First-principles data

hexagonal Sr3Ba3As2P4 [P-62m] by hybrid DFT (HSE06) -> theoretical smallest valence-to-conduction band separation at the same k-point 1.61 eV, theoretical band gap including spin-orbit coupling 1.01 eV
monoclinic C10H12I8N2Te [C2/c] by hybrid DFT (HSE06) -> theoretical smallest valence-to-conduction band separation at the same k-point 1.53 eV, theoretical band gap including spin-orbit coupling 1.33 eV, theoretical direct gap Eg,dir with spin-orbit coupling included 1.36 eV
trigonal VBiCsI6 [P312] by hybrid DFT (HSE06) -> theoretical smallest valence-to-conduction band separation at the same k-point 3.07 eV, theoretical band gap including spin-orbit coupling 2.04 eV
tetragonal PdZn2O4 [P4122] by hybrid DFT (HSE06) -> theoretical smallest valence-to-conduction band separation at the same k-point 3.01 eV, theoretical band gap including spin-orbit coupling 2.87 eV